Simulation summary

Compound, Space group, Case, Theory, Remark, Result
tetragonal MoSi2(110) surface (Mo/Si-terminated) containing one Ti-on-Si point defect at a depth of 2.3 Å, -, -, BEEF-vdW on rescaled rev-vdW-DF2 geometries, the same calculation in rev-vdW-DF2 missed its lab check on pure metals, "substitution energy (Ti taken from solid Ti, Si returned to solid Si) 0.64 eV; segregation energy (from the like site 4.5 Å deep, negative if this site is favored) -0.25 eV"
InGaZnO4 (amorphous), -, "Zn atom (bonded to 3 O; to 4 O without the defect; 1.66 Å from the defect) at an O vacancy (charge 0; the missing O was bonded to 1 Ga and 3 Zn; nearest metals Zn at 1.7 Å, Zn at 1.8 Å, Ga at 1.8 Å, Zn at 2.6 Å and In at 3.4 Å)", r²SCAN, not checked against measurements; a learned potential made the glass; with the core hole its sign may differ, initial-state Zn 1s binding-energy shift (relative to its element's mean in the defect-free film) 0.87 eV; initial-state Zn 1s binding-energy shift (relative to the same atom without the defect) 0.72 eV
pristine (0001) facet of α-phase Al2O3, -, "surface O atom (bonded to 3 Al, and to P of the adsorbate; level with the adsorbate-free surface's top heavy atom; one of 3 alike) beside reacted PCl3 (split into P (on O) and 3 × Cl (on Al)), adsorbed at a surface density of 0.73 × 10¹⁴ per cm²", r²SCAN ΔSCF on r²SCAN+rVV10 geometries, "its lab check passed, but had no case like this; other products may be lower", "core-level O 1s binding energy (from the vacuum level of the adsorbate-free surface, calibrated to one measured line) 537.34 eV; core-level O 1s binding-energy shift (relative to the substrate's own line) 2.00 eV; initial-state part of the O 1s shift (relative to the substrate's own line) 2.15 eV; final-state (screening) part of the O 1s shift (relative to the substrate's own line) -0.15 eV"
an adlayer of acac on Ru(10-11), -, "0.93 nm² cell, acac: acetylacetonate", RPBE//rev-vdW-DF2, not checked against measurements, "mean formation energy per adsorbate (1.1 per nm², against CH4(g), H2O(g) and H2(g)) 5.75 eV; mean formation energy per adsorbate (2.2 per nm², against CH4(g), H2O(g) and H2(g)) 6.06 eV; mean formation energy per adsorbate (3.2 per nm², against CH4(g), H2O(g) and H2(g)) 6.47 eV; mean formation energy per adsorbate (4.3 per nm², against CH4(g), H2O(g) and H2(g)) 7.36 eV"
appearance of H⁺ from gaseous AsH(OH) under electron impact (co-products: As(OH) + 2 e⁻), -, -, ωB97M-V//ωB97X-D3(BJ), not checked against measurements, thermochemical threshold energy at 0 K 16.27 eV
wurtzite AlN co-doped with Zn (8.33% of cation sites) and Ti (8.33% of cation sites), -, "zero stress, one Al40Zn4Ti4N48 SQS supercell, coherent switching path through the planar layered-hexagonal structure", GGA-PBEsol, not checked against measurements, "switching barrier 147.1 meV per formula unit; energy of the reversed state relative to the start, with the dopants left in place 3.1 meV per formula unit; spontaneous polarization (half the charge switched along c) 129.5 μC/cm²"
EI fragmentation Mo(CO)3(NH3) + e⁻ → [CO]⁺ + Mo(CO)2(NH3) + 2e⁻ (gas phase), -, -, B2GP-PLYP-D3(BJ)//ωB97X-D3(BJ), not checked against measurements; a ground state's spin is unsure, thermochemical threshold energy at 0 K 16.71 eV
gas-phase ligand exchange Mo(CH2CHCH2)Cp(CO)2 + Zn(C2H5)2 → Mo(C2H5)Cp(CO)2 + Zn(CH2CHCH2)(C2H5), -, -, transition-state theory with Eckart tunneling on r²SCAN-D4//ωB97X-D3(BJ), not checked against measurements, "log10 of the rate constant in cm³ molecule⁻¹ s⁻¹ (100 °C, high-pressure limit) -32.3; log10 of the rate constant in cm³ molecule⁻¹ s⁻¹ (200 °C, high-pressure limit) -29.0; log10 of the rate constant in cm³ molecule⁻¹ s⁻¹ (300 °C, high-pressure limit) -26.8; log10 of the rate constant in cm³ molecule⁻¹ s⁻¹ (400 °C, high-pressure limit) -25.2"
beta-Si3N4, P63/m, "O_{i}-V_{Si} complex, charge -3, spin 1/2, about Cs symmetry, nucleus: N with 2 Si at 1.61 to 1.62 Å, 2.71 Å from the atom with the most spin, mean of 2 alike", HSE, -, net p spin on the atom (in its PAW sphere) 0.010 electrons
the reaction TiBr4* + H* → TiBr3* + HBr* on Si/Ti-terminated C54-TiSi2(131) (axes a < b < c), -, -, rev-vdW-DF2, this method puts whole depositions too far uphill, reaction energy (each species adsorbed separately) 1.26 eV
β-ZrF4(-111), -, "top Zr atom (originally bonded to 6 F) carrying 3 acac (the surface has 3 F fewer), 1.80 nm² cell", r²SCAN+rVV10, -, Bader charge of the Zr atom 2.79 e; total Bader charge of the ligands -1.76 e; outward displacement of the Zr atom 1.27 Å; length of the Zr atom's shortest bond to the surface 2.21 Å; number of the Zr atom's remaining bonds to the surface 3
Mo(110)-(2×1) with 0.5 ML of O in threefold hollow sites, -, "N atom (bonded to O, and to 3 Mo of the surface) of intact adsorbed NO, adsorbed at a surface density of 0.89 × 10¹⁴ per cm²", r²SCAN on r²SCAN+rVV10 geometries, a bond of the surface opens, "Bader charge of N (ground state) -0.60 e; Bader charge of N (with the core hole, counting its charge) -0.69 e; adsorbate's gain of Bader electrons with the core hole (which overstates the charge transfer) 0.91"
reaction 3 IrCp(CO)2(g) + 5/2 SiH2Cl2(g) → Ir3Si(s) + 3 CpH(g) + 3/2 SiCl2(g) + 6 CO(g) + 2 HCl(g), -, -, rev-vdW-DF2, "this method missed its lab check, putting depositions too far uphill", electronic reaction energy 5.55 eV; reaction free energy with each gas at 1 bar (200 °C) 0.48 eV; reaction free energy with each gas at 1 bar (300 °C) -0.52 eV; reaction free energy with each gas at 1 bar (400 °C) -1.49 eV
amorphous SiO2 with 4.1 OH per nm², -, "etch step (*O)2SiF2 + MeOH(g) → (*O)SiF2(OCH3) + *OH (MeOH breaking the Si-O back bond; once the site has reacted with 1 HF), at the Si that starts bonded to F at 1.57, F at 1.58, O at 1.59 and O at 1.61 Å, whose 1.61 Å bond breaks, 1.45 nm² cell", transition-state theory on HSE06-D3(BJ)//r²SCAN+rVV10 with a CCSD(T) cluster correction, "r2SCAN+rVV10 missed its lab check on barriers; a higher saddle may lie on the way; one patch of a glass that a learned potential made; one site of one small amorphous model; the surface is metastable, as it has a lower form", "log10 of the rate of crossing the barrier in s⁻¹ (from the gas at 1 Torr, per free site, 250 °C) -6.9; log10 of the rate of crossing the barrier in s⁻¹ (from the gas at 1 Torr, per free site, 600 °C) -3.4; log10 of the rate constant of crossing the barrier in s⁻¹ (from the adsorbed state, 25 °C) -15.5; log10 of the rate constant of crossing the barrier in s⁻¹ (from the adsorbed state, 250 °C) -3.8; log10 of the rate constant of crossing the barrier in s⁻¹ (from the adsorbed state, 600 °C) 2.5"
bare W(110), -, "surface W atom (bonded to 10 W, and to F of the adsorbate; level with the adsorbate-free surface's top heavy atom; one of 3 alike) beside reacted HF (split into F (on W) and H (on W)), coverage 0.88 per nm²", PBEsol ΔSCF on r²SCAN+rVV10 geometries, "its lab check passed, but had no case like this; other products may be lower", "core-level W 4f7/2 binding energy (from the Fermi level, calibrated to one measured line) 31.35 eV; core-level W 4f7/2 binding-energy shift (relative to the substrate's own line) -0.04 eV"
"4H-SiC(0001), with one H on each top Si atom", -, "O atom (in HO2; bonded to O, and to Si of the surface; accepting an H bond from O) of reacted O3 (split into OH (with H from the slab, on Si) and HO2 (with H from the slab, on Si)), coverage 1.02 per nm²", r²SCAN on r²SCAN+rVV10 geometries, other products may be lower, Bader charge of O (ground state) -0.84 e
one platinum atom incorporated on the molybdenum sublattice of Mo3Si at 1.5 Å below the silicon-terminated (110) face, -, Pt moves off-site on relaxation, rev-vdW-DF2, this method missed its lab check on pure metals, "substitution energy (Pt taken from solid Pt, Mo returned to solid Mo) 0.26 eV; segregation energy (from the like site 4.1 Å deep, negative if this site is favored) -0.83 eV"
gas-phase reaction Ni(CO)3(NCMe) → Ni(CO)3 + MeCN, -, NCMe: acetonitrile, PBE0-D3(BJ), this method missed its lab check, bond dissociation enthalpy at 298 K 58.3 kJ/mol; reaction entropy at 298 K and 1 bar 137 J/(mol K)
gas-phase dissociative ionization e⁻ + FeCpCl(CO)2 → FeCl(CO)2⁺ + Cp + 2 e⁻, -, -, ωB97M-V//ωB97X-D3(BJ), not checked against measurements, thermochemical threshold energy at 0 K 10.32 eV
α-TeO2, -, C_{i}, r²SCAN with HSE06 band edges, a lower state may be missing; the host's gap may be too narrow; the carriers probably lie mostly on the host's atoms, transition level above valence band (+4/+2) 1.99 eV; transition level below conduction band (+4/+2) 2.17 eV; transition level above valence band (+2/0) 2.65 eV; transition level below conduction band (+2/0) 1.52 eV
In1 P1, -, "O_{i}, 1 × 10²⁰ neutral defects per cubic centimeter", PBEsol (partly with r²SCAN force constants) + T-matrix and Boltzmann transport, "the same calculation in r2SCAN missed its lab check; rough, as an atom is too loosely held to be harmonic", reduction of the lattice thermal conductivity at 300 K 60 %; added thermal resistivity at 300 K 30 m K/kW
polar orthorhombic (Pca21) ZrO2 with Sc on 6.25% of the cation sites and compensating vacancies on 1.56% of the O sites, -, "(111) film, +2% biaxial strain, Zr30Sc2O63 SQS cell, single domain, axis 1 = long axis, axis 3 ∥ P (fluorite reference)", r²SCAN, not checked against measurements, "piezoelectric constant d33,f of a clamped film (along its normal) 1.23 pm/V"
gas-phase DEA reaction GeHFCl + e⁻ → GeHF + Cl⁻, -, -, B2GP-PLYP-D3(BJ)//ωB97X-D3(BJ), not checked against measurements, thermochemical threshold energy at 0 K -0.95 eV
CH3CH2CH3* on Si-terminated TiSi(210) (cell axes b < c < a), -, -, optB88-vdW//rev-vdW-DF2, the same calculation in rev-vdW-DF2 missed its lab check, adsorption energy (negative if bound) -0.49 eV; formation energy (against CH4(g) and H2(g)) 0.85 eV
single water molecule incorporated molecularly or as two hydroxyl groups in amorphous indium gallium zinc oxide (In:Ga:Zn = 10:1:1), -, "at a site beside a void where it rests at charge 0 as two hydroxyls, with O bonded to In at 2.18 Å, In at 2.29 Å, In at 2.45 Å, and O bonded to Zn at 2.07 Å, In at 2.29 Å, In at 2.44 Å", r²SCAN, "a learned potential made the glass; not checked against measurements, and a related check on crystals missed; one site in one model; includes a lasting rearrangement of the glass", energy as two hydroxyls less that as the whole molecule -0.76 eV
non-crystalline Ga-Zn oxide of metal composition Ga:Zn = 2:1, -, "O atom (bonded to 2 Ga and 2 Zn at 1.89 to 2.20 Å), undefected host, quenched structure no. 2", r²SCAN with semicore states, such values missed their lab check; a learned potential made the glass, quadrupole coupling C_Q of ¹⁷O 2.91 MHz
germanium (space group Fd-3m) substitutionally doped with indium to 8.1×10²⁰ atoms/cm³ (1.85 atomic percent), -, "neutral dopants arranged periodically, fixed undoped r2SCAN cell, without spin-orbit interaction, Ec evaluated at L", LAK on r²SCAN geometries, not checked against measurements, Fermi level below the valence band edge (undoped host with as many holes in rigid bands) 0.358 eV; density of states at the Fermi level (undoped host with as many holes in rigid bands) 3.8e+21 per eV per cm³
ZrSi2, Cmcm, "(130) surface, outer planes as cut: Si/Zr/Si/Si at depths of 0.0/0.2/0.3/1.2 Å, axes: 3.7 × 14.8 × 3.7 Å", r²SCAN+rVV10//rev-vdW-DF2, not checked against measurements, surface energy 1.8 J/m²
t-ZrO2:Y (P42/nmc) with 6.25% Y on the cation sublattice and 1.56% charge-compensating V_O on the O sublattice, -, "in-plane cell vectors of the polar phase's (111) plane scaled by 0% biaxial strain, own orientation of lowest energy, one special quasi-random Zr30Y2O63 cell", r²SCAN+rVV10, this method missed its lab check, "mean static permittivity (at fixed strain) 40.7; static permittivity normal to the film (at fixed strain, with its fourfold axis at about 55° to the film's normal) 39.6; lowest principal static permittivity (at fixed strain) 20.5; middle principal static permittivity (at fixed strain) 50.2; highest principal static permittivity (at fixed strain) 51.3"
the reaction AlH3F* + TaF4* → TaHF4* + AlH2F* on Al-terminated Al3Ta(110), -, -, RPBE//rev-vdW-DF2, the saddle is mainly another motion than the bond's breaking, activation barrier from the separately adsorbed reactants 0.30 eV
initially bare α-MoO3(010) slab carrying 1.5 adsorbed HF per nm², -, "reaction HF(g) → HF(surface, split or whole), A = 1.29 nm² per surface cell", r²SCAN+rVV10, not checked against measurements; the slab may be too thin, mean reaction energy (from zero up to this coverage) -0.38 eV; mean reaction energy (from 0.8 per nm² up to this coverage) -0.45 eV
hydroxyl-covered wurtzite-type ZnO(0001) bearing 5.6 bridge-bonded OH groups per square nanometer, -, "In atom (in C2H6In; bonded to 2 C, and to 2 O of the surface) of the adsorbed product of the step O-H* + InMe3 → O-InMe2* + CH4, adsorbed at a surface density of 0.92 × 10¹⁴ per cm²", r²SCAN on r²SCAN+rVV10 geometries, the slab has an unscreened polarization field; the product may have lower forms, "Bader charge of In (ground state) 1.44 e; Bader charge of In (with the core hole, counting its charge) 1.83 e; adsorbate's gain of Bader electrons with the core hole (which overstates the charge transfer) 0.25"